First-principles data

r2SCAN meta-GGA run on 4H-SiC (space group P6_3mc), fluorine dopant on a carbon site adjacent to a silicon-site vacancy, 4H polytype, charge -3, on the Si site with 4 C at 1.88 to 1.89 Å and the C site with 4 Si at 1.88 to 1.90 Å (remark: such values missed their lab check) finished: initial-state C 1s core-level binding-energy shift relative to the perfect crystal (single atom 2.3 Å from the defect center, lower value of the 2 inequivalent sites at that distance) = -2.94 eV, initial-state C 1s core-level binding energy shift relative to the pristine crystal for an atom 2.3 Å from the defect center (higher value of 2 inequivalent site types at that distance) = -2.80 eV, C 1s initial-state CLS (binding-energy scale, perfect-crystal reference) of one atom at a distance of 2.7 Å from the defect centre = -2.72 eV, initial-state C 1s core-level binding-energy shift relative to the perfect crystal (single atom 3.1 Å from the defect center, lower value of the 2 inequivalent sites at that distance) = -1.14 eV, initial-state C 1s core-level binding energy shift relative to the pristine crystal for an atom 3.1 Å from the defect center (higher value of 2 inequivalent site types at that distance) = -1.07 eV